Simulation summary

Crystal; Space group; System; Functional; Result
L1₂-ordered AgPt3; -; +1% (110) biaxial strain; EAM (force field); "ΔE vs. the undeformed cell 2.943 meV/atom; mean in-plane stress σ_∥ (positive = tensile) 3.074 GPa"
marcasite FeTe2; #58; -2% [010] uniaxial strain; PBE; "ΔE vs. the undeformed cell 5.877 meV/atom; uniaxial tensile stress (negative in compression) -4.471 GPa"